Computed values

formula	case	method	remark	kinetic energy of the departing fragment along the normal (at 231.98 fs) [eV]	kinetic energy of the departing fragment along the normal (at 260.64 fs) [eV]	kinetic energy of the departing fragment along the normal (at 292.29 fs) [eV]
rearranged form of amorphous HfO2 with F	recoil ejection of HfF from the surface, kick along the outward normal to the group HfF as a whole with ligands that it shared with its neighbours, which has 4 Hf-O, 2 Hf-F and 1 F-Hf bonds to the surface and whose Hf lies 3.49 Å below the highest atom, 1.19 nm² cell at 0 K, one trajectory after a recoil of 26.12 eV, the departing fragment being the kicked atoms with any ligands that hung on them, less any that have broken away	r²SCAN molecular dynamics	a learned potential made the glass	3.64	2.43	2.30